Formula	Space group	System	Theory	Remark	Surface formation energy [J/m2]
trigonal ordered Ba0.5Sr0.5 (10-10) surface	P-3m1	film 3.7 angstroms in thickness	PBEsol	-	0.42
Y6Rh5Cu	Cmmm	(010) surface, 21.5 Å film	LDA	doubtful: it includes the strain energy of another functional's geometry	1.60
tetragonal SrAgZnSi2 (strontium silver zinc silicide)	I-4m2	(100) face, film 8.5 angstroms in thickness	HSE03	doubtful: it includes the strain energy of another functional's geometry	0.99
Mn2Fe3Pt2Ni3	P4mm	(110) surface, 3.7 Å film	HSE06	not the ground state; doubtful: it includes the strain energy of another functional's geometry	1.81
orthorhombic MnSbS2Cl (010) surface	Pnma	film 7.5 angstroms in thickness	PBEsol	not the ground state	0.36
Fe3CoNi6	P21/m	(010) surface, 6.0 Å film	MEAM (force field)	-	1.89
orthorhombic Ca-Mg-In compound Ca3Mg2In3 (010) surface	Immm	film 7.4 angstroms in thickness	r2SCAN	-	0.66
hexagonal Y-Cu-Al compound Y2CuAl3 (10-10) surface	P6_3/mmc	film 14.3 angstroms in thickness	PBEsol	-	1.39
RuIr3	R-3m	(11-20) surface, 4.0 Å film	TM	doubtful: it includes the strain energy of another functional's geometry	3.54
NbRh2Zn	I4/mmm	(100) surface, 8.1 Å film	HSE06	doubtful: it includes the strain energy of another functional's geometry	2.47
Ga2Al3	R-3m	(10-11) surface, 7.5 Å film	HISS	doubtful: it includes the strain energy of another functional's geometry	0.75
NaBC	P63/mmc	(11-20) surface, 7.0 Å film	PBEsol	-	1.55
tetragonal CdAs2 (cadmium arsenide)	P4_12_12	(100) face, film 8.4 angstroms in thickness	PBEsol	-	0.62
orthorhombic B2NP (100) surface	Pmn2_1	film 12.9 angstroms in thickness	r²SCAN+D3(BJ)-ATM	-	0.12
hexagonal Sr-Zn compound SrZn2 (10-10) surface	P6_3/mmc	film 5.0 angstroms in thickness	MACE-MPA-0 (machine-learned potential)	-	0.45
monoclinic CaYAgS3 (calcium yttrium silver sulfide)	P2_1/m	(001) face, film 8.8 angstroms in thickness	PBEsol	-	0.45
orthorhombic Ir-Pt compound Ir5Pt (010) surface	Cmmm	film 5.8 angstroms in thickness	HSEsol	doubtful: it includes the strain energy of another functional's geometry	3.81
hexagonal Ti3Hf3GeSi2 (10-10) surface	P-62m	film 18.1 angstroms in thickness	PBEsol	-	2.64
hexagonal Pt-Al compound Pt5Al (10-10) surface	P-62m	film 4.1 angstroms in thickness	r2SCAN	-	2.11
cubic BaAgSi (barium silver silicide)	P2_13	(001) face, film 13.6 angstroms in thickness	LDA	doubtful: it includes the strain energy of another functional's geometry	0.90
rhombohedral LaScP2 (lanthanum scandium phosphide)	R-3m	(11-20) face, film 11.9 angstroms in thickness	WC	doubtful: it includes the strain energy of another functional's geometry	1.37
rhombohedral AlBN2 (11-20) surface	R3m	film 8.5 angstroms in thickness	LDA	doubtful: it includes the strain energy of another functional's geometry	1.52
hexagonal Y-Pt-Sn compound YPt2Sn (10-10) surface	P6_3/mmc	film 3.9 angstroms in thickness	r²SCAN+rVV10+SOC	doubtful: it includes the strain energy of another functional's geometry	2.03
Y2Cu2Ga	C2/c	(100) surface, 9.1 Å film	PBEsol	-	1.27